When Li<sub>2</sub>V(PO<sub>4</sub>)F<sub>2</sub> (space group P-1) (element: Li) is calculated with r²SCAN+U, the energy above hull after full Li removal is 51 meV/atom.
When LiFe<sub>2</sub>AsO<sub>6</sub> (space group Pmn2<sub>1</sub>) (element: Li) is calculated with r²SCAN+U, the energy above hull after full Li removal is 87 meV/atom.
When LiFe<sub>2</sub>F<sub>6</sub> (space group C2) (element: Li) is calculated with r²SCAN+U, the energy above hull after full Li removal is 18 meV/atom.
We ran r²SCAN+U on LiCrMo<sub>2</sub>O<sub>8</sub> (space group C2/m) (element: Li) and found that its energy above hull after full Li removal is 82 meV/atom.
We ran r2SCAN meta-GGA on LiNiAsO<sub>4</sub> (space group Imma) (element: Li) and found that its energy above hull after full Li removal is 149 meV/atom.
We ran r²SCAN+U on LiCo<sub>2</sub>O<sub>4</sub> (space group C2/c) (element: Li) and found that its energy above hull after full Li removal is 227 meV/atom.
We ran r²SCAN+U on LiCrGeO<sub>4</sub> (space group Imma) (element: Li) and found that its energy above hull after full Li removal is 235 meV/atom.
When colquiriite-type LiCaFeF<sub>6</sub> (element: Li) is calculated with r²SCAN+U, the energy above hull after full Li removal is 20 meV/atom.